BaPb2 [Pnma] | hybrid DFT (HSE06) (remark: doubtful: the gap is so narrow that the bands may be crossed or inverted) | calculated band gap 0.11 eV
Mn2WGe [P4/mmm], +2.25% biaxial strain in the (001) plane, other dimensions held | r²SCAN-L | reflectance at 589 nm 61.64 % | refractive index at 589 nm 3.571 | extinction coefficient at 589 nm 4.043 | refractive index at 193 nm 1.463 | extinction coefficient at 193 nm 2.715
PdTa [P4/mmm] | hybrid DFT (HSE06) | lowest optical phonon at the zone centre (negative if imaginary) 124.4 cm⁻¹
Al7As3Sb4 [R3], on the lattice of Ga7As3Sb4 | DFT (r2SCAN) | hole mass (harmonic mean over directions) 0.241 m_e
Ca5PdAu4 [P4/mmm] | DFT-PBEsol (remark: without LO-TO splitting) | highest zone-center phonon frequency 227 cm-1
WO3 [P4/nmm] | DFT (r2SCAN) (remark: doubtful) | mean electron effective mass 0.27 m_e; vs expt.: WO3 (P21/c): electron mass 0.9 m_e (298 K, approximate value)
FeCs2BrF6 [I4/mmm], -2.4% uniaxial strain along [110] | rMS-RPBEl | net magnetic moment 0.30 μB/atom
Al2MnMo3C2 [P3m1] | DFT (r2SCAN) | density 6.833 g/cm³ | mean distance to the nearest neighbour 2.240 Å | lattice constant a 2.986 Å | lattice constant c 13.24 Å | mean distance from the Al site to its first shell of neighbours 2.941 Å
monoclinic NbFeO4 [P2/c], +2% biaxial strain in the (001) plane, other dimensions held | DFT (r2SCAN) | net magnetic moment 0.83 μB/atom
Si2CGe [Cm] | PBEsol+D3(BJ) | density of states within about 0.4 eV of the Fermi level 0.128 states/eV per atom
B2 MnPd [Pm-3m], +2.4% biaxial strain in the (001) plane | DFT (r2SCAN) (remark: not the ground state; doubtful) | energy relative to the unstrained cell -7.179 meV/atom
C6N4 [P2_1/c], at 6 GPa | r²SCAN+rVV10 | calculated smallest direct gap 1.880 eV